Simulation summary

Pb3SSeTe in P3m1, trigonal, (11-20) surface plane, 6.6 Å thick film; r2SCAN; ionization energy 4.8 eV
SrAg2Ge2 in I4/mmm, Ba substituting for Sr, 1 in 5; r2SCAN; density of states within about 0.4 eV of the Fermi energy 0.318 states/eV per atom
SnSb2S2Te2 in R3m, Se substituting for Te (3-fold site), 1 in 8; optB88-vdW (remark: doubtful: it includes the strain energy of another functional's geometry); substitution energy -0.1 eV
Mg2TiGeO6 in R3, rhombohedral, Si dopant on a Ge site, sublattice concentration 1/4; HSEsol; calculated width of the largest electronic gap close to EF 5.019 eV; calculated highest occupied to lowest unoccupied eigenvalue gap 5.019 eV
Li3Ag3Sn2 in Pmm2, orthorhombic, neutral Sn vacancy (site 1 of 2), biaxially strained by -1% in the (001) plane (ordered-cell indices), supercell of 32 atoms, chemical potentials of the pure elements; PET-OMAD-S (machine-learned potential); formation enthalpy 1.5 eV
ordered Ta0.5Nb0.5P in Pc, monoclinic, neutral Ta-on-Nb antisite defect, supercell size: 32 atoms; HSE06; calculated highest occupied to lowest unoccupied eigenvalue gap 0.059 eV
2H-SnS2 in P-3m1, sheet, 2 layers; PET-OMAD-S+D3(BJ) (machine-learned potential); cleavage energy 0.5 J/m^2
BiRuO3 in R3c, rhombohedral, Hf dopant on a Bi site, sublattice concentration 1/6; rVV10 (remark: doubtful); density of states within about 0.4 eV of the Fermi energy 0.565 states/eV per atom